DFT results

compound & symmetry & functional & V/N [Å^3/atom] \\
\hline
Sr4BiSb & Fmm2 & PBE+D3(BJ) & 37 \\
Ir$_{2}$NbO$_{8}$Ti & No. 65 & MACE-MPA-0 (machine-learned potential) & 11 \\